Computed values

Task: estimate the PBEsol, on the structure from r2SCAN+U, of the electrons alone, at long wavelengths result for NiWO4 (P2/c).
Answer: refractive index n (PBEsol) 2.975 and birefringence Δn calculated with PBEsol 0.234